Simulation summary

1. Ta2C in P-3m1, Li migration by the vacancy mechanism, on Ta's site, paired with a vacancy of Ta: r²SCAN magnetic moment of Li (at the transition state) 0 μB, relaxation volume (at the transition state) -5.1 Å³, shortest Li-C distance (at the transition state) 2.09 Å
2. RuSi in Pm-3m, Li migration by the interstitial mechanism: r²SCAN magnetic moment of Li (in the lowest state) 0 μB, relaxation volume (in the lowest state) 19.1 Å³, shortest Li-Si distance (in the lowest state) 2.10 Å, shortest Li-Ru distance (in the lowest state) 2.37 Å